DFT results

Ti(CH3)(NH2)Cp2 adsorbed on N/Ti-terminated TiN(100)
functional: rev-vdW-DF2
shortest N-Ti distance (adsorbate N, surface Ti): 2.29 Å
longest Ti–C bond in the adsorbed species: 2.42 Å
maximum C-C bond length within the adsorbate: 1.42 Å
d(Ti–N) in the adsorbate: 2.10 Å